DFT results

formula	system	functional	remark	¹⁷O QCC (C_Q) [MHz]	electric-field-gradient (EFG) asymmetry η
InGaZnO$_{4}$ in the amorphous state	O atom (bonded to 1 Ga and 2 Zn; 3.73 Å from the defect) at interstitial H (charge +1; as a hydroxyl; nearest metals Ga at 2.4 Å, Zn at 2.6 Å, Ga at 2.6 Å, Ga at 3.1 Å and Zn at 3.1 Å)	r²SCAN	such values missed their lab check; a learned potential made the glass	4.65	0.48